When an O dangling bond (backed by one Al) with added H near the interface of amorphous Al2O3 on monolayer MoS2 (0.3 Å into the amorphous Al2O3 from interface 2) is calculated with r²SCAN+rVV10 (remark: one site in one model; includes a wider rearrangement of the stack; a lower structure may be missing; not checked against measurements), the binding energy (positive if bound) relative to interstitial H 6.5 Å into the amorphous Al2O3 (Fermi level at mid-gap of monolayer MoS2) is 1.35 eV.